low-density amorphous InGaZnO4 (5.53 g/cm³), Ga atom (bonded to 3 O and 1 H; to 4 O without the defect; 1.67 Å from the defect) at an O vacancy holding one H (charge +1; as H on metal; the missing O was bonded to 1 Ga and 2 Zn; nearest metals Ga at 1.7 Å, Zn at 2.0 Å, Ga at 3.0 Å, Zn at 3.1 Å and Ga at 3.7 Å) | r²SCAN (remark: such values missed their lab check; a learned potential made the glass; the sign means little, as η is near 1) | C_Q (e²qQ/h) of ⁷¹Ga 14.5 MHz | asymmetry parameter η of the electric field gradient tensor 0.90